PBE run on Al₂Ga₃As₄Sb in Cm, Si dopant on an As site (Si_As) (site 2 of 4), 1 in 12 (remark: doubtful: it includes the strain energy of another functional's geometry) finished: substitutional energy = 1.33 eV
PBE run on lithium niobium sulfide LiNbS₃ in R3c, (112̄0) surface plane, 9.5 Å film finished: electron affinity χ = 5.18 eV
MACE-MPA-0 (machine-learned potential) run on intermetallic PdAuSn₈ in C222 finished: mean atomic volume = 25.4 Å³/atom
PBEsol run on Ti₃SeS₂ in Cm, Zr dopant on a Ti site (Zr_Ti) (next to 3 S and 3 Se), 1 in 18 finished: substitutional energy = 0.00 eV
PBE run on barium magnesium silicide BaMg₄Si₃ in P4/mmm, neutral Mg self-interstitial (Mgᵢ), 32-atom cell finished: maximum host-atom displacement = 0.119 Å
LDA run on strontium disilicide(110) in I4₁/amd, 6.1 Å film finished: density of electronic states g(E) within roughly 0.2 eV on either side of the Fermi level = 0.371 states/eV per atom
PBE run on tetragonal tungstic oxide(100) in P4/ncc, 7.9 Å film (remark: doubtful: it includes the strain energy of another functional's geometry) finished: surface energy = 0.84 J m-2
PBEsol run on MgTiO3 in C2/m, (001) surface, 12.7 Å film finished: calculated VBM–CBM gap = 2.91 eV; vs measured: bulk MgTiO3 (R-3): band gap = 3.7 eV (298 K)